Simulation summary

| Compound | Space group | Functional | Remark | ΔE_mix vs. I41/amd TiO2 and I41/amd HfO2 [meV/atom] |
|---|---|---|---|---|
| ordered Hf0.25Ti0.75O2 | C222, orthorhombic | hybrid DFT (HSE06) | doubtful: it includes the strain energy of another functional's geometry | 15.73 |